DFT results

Cd2Zn2Se3S (Fmm2) / DFT-PBE / heat of formation -0.66 eV atom⁻¹
In$_9$Ga$_3$Se$_6$Te$_5$S (P31m) / PBE+D3(BJ) / heat of formation -0.37 eV atom⁻¹
GeCSi10 (Cm) / DFT (LDA) / heat of formation 0.14 eV atom⁻¹
Ga$_5$AlP$_2$As$_4$ (Pm) / DFT-PBEsol / heat of formation -0.36 eV atom⁻¹